Simulation summary

amorphous In-Ga oxide (In:Ga = 1:5), O atom (bonded to 3 Ga; 3.70 Å from the defect) at interstitial H (charge -1; as H on metal; nearest metals Ga at 1.5 Å, In at 2.5 Å, Ga at 2.8 Å, Ga at 2.9 Å and Ga at 3.2 Å)
functional: LAK on r2SCAN geometries
remark: such values missed their lab check; a learned potential made the glass; usually not the lowest form at this charge
C_Q(¹⁷O): 5.13 MHz